Calculated properties

At the PBEsol on HSE06 geometries level, a Sb-on-Hf substitution in HfSiO4 (space group I41/amd) (charge -2, spin 1/2, about D2d symmetry, nucleus: Sb with 4 O at 2.25 Å, part of the defect and with the most spin) (remark: this charge is never the stable one) shows an electric quadrupole coupling eQV_zz/h of the antimony-121 nucleus of 851 MHz and a net unpaired spin inside the atomic Voronoi polyhedron of 0.390 electrons. At the PBEsol on HSE06 geometries level, the complex formed by a Sb-on-Sn substitution and a Sn vacancy in cassiterite (SnO2) (charge -2, spin 1/2, about C1 symmetry, nucleus: Sb with 6 O at 1.88 to 2.07 Å, part of the defect, 5.11 Å from the atom with the most spin) (remark: not fully relaxed; the sign means little, as η is near 1) shows an electric quadrupole coupling eQV_zz/h of the antimony-121 nucleus of -118 MHz.